Computed values

* NiPt3 in Cmmm, (010) surface, ending in 2 Pt over NiPt: DFT-r2SCAN work function 5.6 eV
* (001)-oriented Y5Ir2O12 surface in C2/m, terminated by YO2 over 2 O: DFT-r2SCAN work function 4.4 eV
* (100)-oriented Mn2Au5 surface in C2/m, terminated by Au over Au and Mn: DFT-r2SCAN work function 4.6 eV
* (001)-oriented Sr10Bi4O3 surface in I4/mmm, terminated by SrBi over O: r²SCAN+rVV10 work function 2.2 eV